formula & symmetry & functional & bulk elastic modulus [GPa] \\
\hline
CaHfN2 & Pmmn & PBEsol & 128 \\
NbIr2Co & Ama2 & SevenNet-0 (machine-learned potential) & 268 \\
KLi2LaBr6 & R3 & MACE-MPA-0 (machine-learned potential) & 14 \\
Au3Si & Pm-3m & HSE06 & 134 \\